tetragonal BaRuIrGe2 (100) [I-4m2], 4.3-Å-thick slab
functional: r2SCAN
mean nearest-neighbor separation: 2.572 Å
slab thickness d between the centres of the outermost atoms: 2.715 Å
minimum atomic pair distance r_min: 2.372 Å

rhombohedral Cu2SnBr6 [R-3], two-dimensional crystal, thickness 1 layer
functional: HSE06+D3
mean nearest-neighbor separation: 2.411 Å
out-of-plane distance between the outermost atoms: 3.106 Å
cell parameter a: 6.779 Å

orthorhombic CoNi3 (100) [Imm2], 6.1-Å-thick slab
functional: PBEsol
mean nearest-neighbor separation: 2.360 Å
slab thickness d between the centres of the outermost atoms: 4.712 Å
minimum atomic pair distance r_min: 2.323 Å

cubic Ni3Sb (111) [Pm-3m], 4.2-Å-thick slab
functional: r2SCAN
mean nearest-neighbor separation: 2.479 Å
slab thickness d between the centres of the outermost atoms: 2.533 Å
minimum atomic pair distance r_min: 2.428 Å

CrIr2, (001) slab, ~8 Å thick ({0001} of the parent hexagonal lattice), outermost Ir replaced by Pd
functional: PBEsol
mean nearest-neighbor separation: 2.576 Å
out-of-plane distance between the outermost atoms: 6.652 Å
nearest-neighbour distance from a substitution site to the rest of the slab: 2.622 Å

trigonal Ti2CF2 [P-3m1], two-dimensional crystal, N = 2 layers
functional: r²SCAN+D3(BJ)
mean nearest-neighbor separation: 2.108 Å
out-of-plane distance between the outermost atoms: 11.69 Å
average spacing between neighboring layers: 6.946 Å

monoclinic ScAlGe (100) [C2/m], 16.4-Å-thick slab
functional: r2SCAN
mean nearest-neighbor separation: 2.649 Å
slab thickness d between the centres of the outermost atoms: 14.89 Å
minimum atomic pair distance r_min: 2.556 Å

tetragonal PtCu2Al (100) [I-4m2], 7.5-Å-thick slab
functional: r2SCAN
mean nearest-neighbor separation: 2.552 Å
slab thickness d between the centres of the outermost atoms: 5.593 Å
minimum atomic pair distance r_min: 2.511 Å